Calculated properties

Within DFT (LDA), Ag1 C2 Cu1 F6 O6 S2 (space group R3, #146) (remark: doubtful: the cell and its end members may not have kept one structure) is found to have a formation energy referenced to the R-3 phases of AgSCO3F3 and CuSCO3F3 of 1.963 meV atom⁻¹.